First-principles data

DFT-PBEsol gives tetragonal RuPd₈ in I4/mmm, #139 a Debye temperature from elastic wave velocities of 330.3 K.
DFT-r2SCAN gives monoclinic V₅Pt in C2/m, #12 a Debye temperature from elastic wave velocities of 416.7 K.
DFT-r2SCAN gives tetragonal Ag₂CuSn in P4/mmm, #123 a Debye temperature from elastic wave velocities of 215.4 K.
DFT-PBEsol gives orthorhombic Hf₆MoCu in Pmmm, #47 (on the lattice of Ti6MoCu) a Debye temperature from elastic wave velocities of 301.2 K.
DFT-PBEsol gives orthorhombic Na₂HfF₆ in Immm, #71 a Debye temperature from elastic wave velocities of 342.2 K.
DFT-r2SCAN predicts that orthorhombic Zn₅Ir₆Al in Immm, #71 has a Debye temperature from elastic wave velocities of 362.2 K.
DFT-PBEsol gives orthorhombic Nb₃AlN in Cmcm, #63 (on the lattice of Nb3GaN) a Debye temperature from elastic wave velocities of 513.6 K.
DFT-PBEsol predicts that Sn2LaTaO6 in R-3 has a Debye temperature from elastic wave velocities of 295.4 K.
DFT-r2SCAN gives Hf2PdSi2 in C2/m a Debye temperature from elastic wave velocities of 375.9 K.
DFT-PBEsol gives orthorhombic LaGaO₃ in Imma, #74 a Debye temperature from elastic wave velocities of 465.1 K.
DFT-PBEsol gives tetragonal NaAlSe₂ in I4̄2d, #122 a Debye temperature from elastic wave velocities of 163.3 K.
DFT-r2SCAN gives hexagonal ScSeF in P6₃mc, #186 a Debye temperature from elastic wave velocities of 375.6 K.